SbOSe (C2), at 600 K by r²SCAN+rVV10 => upper cut-off frequency enclosing 50% of the integrated spectral thermal conductivity κ(ω) 39 cm^-1, upper cut-off frequency enclosing 90% of the integrated spectral thermal conductivity κ(ω) 189 cm^-1